Crystal  Space group  Functional  Range-separation parameter μ [Å⁻¹]
B2 thallous bromide  -  a fit to the RPA's screening (on r2SCAN's bands)  1.18
cadmium carbodiimide  R$\bar{3}$m  a fit to the RPA's screening (on r2SCAN's bands)  1.37